DFT results

gaseous ScCl3(SMe2) by PBE0-D3(BJ) -> smallest Sc-Cl interatomic distance, central atom to ligand 2.295 Å, longest Sc–Cl distance from central atom to ligand 2.305 Å, R(Sc-S), central atom-ligand 2.612 Å, IAO partial charge of the central Sc atom 1.18 e, QTAIM atomic charge q(Sc) at the central atom 1.97 e
SiMe3Cl adsorbed on Si(100)-(2×1), with one OH and one H on each dimer, and every OH on the same side of the row, coverage 0.85 per nm², intact by RPBE-D3//r2SCAN+rVV10 (remark: not checked against measurements) -> adsorption energy (negative if bound) -0.46 eV
2H polytype of WSe2 (P63/mmc) with arsenic replacing 6.25% of the selenium (2.0×10²¹ dopant atoms per cm³), layered crystal in bulk form, neutral dopant superlattice, r2SCAN+rVV10 cell parameters of the undoped host, SOC excluded by HSE06 on r2SCAN+rVV10 geometries (remark: not checked against measurements) -> doping-induced valence band edge shift (aligned at the host cores) 0.310 eV, band-unfolding weight of the VBM state 83 %, As contribution to the valence band maximum 8.7 %, valence band edge spin splitting (minority minus majority) 0.183 eV, doping-induced conduction band edge shift (aligned at the host cores) 0.069 eV, unfolded spectral weight of the conduction band minimum 97 %
In2O3 (Ia-3) with Sb on 6.25% of the In sites (1.9×10²¹ cm⁻³), periodic array of neutral dopants, site beside 6 O, at the undoped r2SCAN lattice by DFT (r2SCAN) (remark: not checked against measurements) -> mean normal strain (εxx + εyy + εzz)/3 on freeing the cell 0.400 %, linear lattice strain per unit dopant concentration 2.09 Å^3, calculated ΔEg from dopant-induced strain only -0.068 eV
Ga-doped wurtzite Al0.67Sc0.33N with Ga on 8.33% of cation sites, (0001) film, εxx = εyy = +1%, single SQS cell (Al28Sc16Ga4N48) by r2SCAN+rVV10 (remark: this method missed its lab check) -> ordinary component of the high-frequency dielectric tensor, E ⊥ c 5.09, ε∞ (E ∥ c) 5.35
reaction CHCC(C)CHCHC* + O* → CCHCHC(C)CC* + OH* on the Ir(211) surface by harmonic transition-state theory on RPBE//rev-vdW-DF2 -> base-10 logarithm of the per-site forward rate constant in s⁻¹ at 200 °C and unit coverages -7.4, base-10 logarithm of the per-site forward rate constant in s⁻¹ at 300 °C and unit coverages -3.8, base-10 logarithm of the per-site forward rate constant in s⁻¹ at 400 °C and unit coverages -1.3, log10 of the site-normalized backward rate constant in s⁻¹ at unit coverages, 300 °C -0.7
an adlayer of atomic C on Si-terminated Mo5Si3(110), 1.01 nm² cell by optB88-vdW//rev-vdW-DF2 (remark: not checked against measurements; the surface itself rearranges; lies above a mixture of thinner and denser layers in rev-vdW-DF2) -> mean formation energy per adsorbate at 6.0 per nm², against CH4(g) and H2(g) 2.28 eV
clean amorphous InGaZnO4, surface Ga atom (bonded to 3 O, and to W of the adsorbate; 1.8 Å below the adsorbate-free surface's top heavy atom) beside intact adsorbed W(CO)6, surface concentration Γ = 0.86 nm⁻² by r2SCAN+rVV10 (remark: one small patch, and a learned potential made the glass; a bond of the surface opens) -> shortest Ga–O bond length 1.83 Å, longest Ga–O bond length 1.92 Å, r(Ga_surf–W_ads) 2.72 Å
a regular Si-O bond near the interface of SiO2 on Si(001), 0.7 Å into the amorphous SiO2 from interface 1, total charge 0, reaction: among the atoms of Si-O + H2, a step that breaks H-H and forms Si-H and O-H by r2SCAN+rVV10 + transition-state theory with a kT/h prefactor (remark: one path at one site in one model; a more direct path may be much lower; not checked against measurements) -> log10(k_forward [s⁻¹]), ZPE included, at 125 °C -16.4, log10(k_forward [s⁻¹]), ZPE included, at 400 °C -4.2, base-10 logarithm of the reverse rate constant (s⁻¹) including zero-point energy at 125 °C 7.4, base-10 logarithm of the reverse rate constant (s⁻¹) including zero-point energy at 400 °C 9.9
CO2 adsorbed on RhSi(011) (MnP type, b < a < c setting) with Si termination by RPBE//rev-vdW-DF2 (remark: the same calculation in rev-vdW-DF2 missed its lab check) -> adsorption energy E_ads (negative = bound) -0.08 eV, formation energy referenced to gas-phase H2O, CH4 and H2 1.94 eV
amorphous In-Ga-Zn oxide (In:Ga:Zn = 2:2:1), O atom (bonded to 1 In, 2 Ga and 1 Zn; 2.87 Å from the defect) at interstitial H (charge +1; as a hydroxyl; nearest metals In at 2.3 Å, In at 2.6 Å, In at 2.7 Å, In at 2.7 Å and Ga at 3.0 Å) by HSE06 on r2SCAN geometries (remark: such values missed their lab check; a learned potential made the glass; includes a lasting rearrangement of the glass) -> electric quadrupole coupling constant C_Q of the O-17 nucleus 2.32 MHz
CH3OH* → CH2OH* + H* on Rh(111) precovered with 6.0 CO/nm², periodic surface cell of 1.01 square nanometres by optB88-vdW//rev-vdW-DF2 (remark: the same calculation in rev-vdW-DF2 missed its lab check on clean surfaces' barriers; any barrier to entering the layer is left out) -> transition-state level on the energy profile, with the gas-phase reactant as zero -0.32 eV
bare (110) face of RuAl, C atom (bonded to 3 H and C) of intact adsorbed acetic acid, surface concentration Γ = 1.00 nm⁻² by r2SCAN+rVV10 -> shortest C–H bond length 1.09 Å, longest C–H bond length 1.10 Å, length of the C–C bond 1.50 Å, height h above the top non-H atom of the adsorbate-free slab 3.2 Å
B1 magnesium monoxide, Hf incorporated on the Mg sublattice, defects of charge +2, ignoring scattering from mobile carriers by HSE06 (partly with r2SCAN force constants) + T-matrix and Boltzmann transport (remark: the same calculation in r2SCAN missed its lab check on dopants that give free carriers; the defect's scattering is probably a little low) -> phonon thermal conductivity at 300 K and a defect density of 1 × 10¹⁷ cm⁻³ 54.8 W/(m·K), lattice thermal conductivity κL (300 K, 1e18 defects/cm³) 54.4 W/(m·K), 300 K lattice thermal conductivity at a defect density of 1E19 cm-3 51.1 W/(m·K), κph (T = 300 K, N_def = 1 × 10²⁰ cm⁻³) 35.9 W/(m·K), lattice thermal conductivity κL (300 K, 1e21 defects/cm³) 13.2 W/(m·K)
wurtzite Al0.67Sc0.33N with Mg on 6.25% of the cation sites and compensating vacancies on 2.08% of the N sites, stress-free, one quasi-random Al29Sc16Mg3N47 cell by r2SCAN+rVV10 (remark: the same calculation in HSE06 missed its lab check) -> calculated Eg (counting any defect levels) 1.85 eV
gaseous n-C6H14, name: hexane by r2SCAN-D4//ωB97X-D3(BJ) -> IE_ad 9.35 eV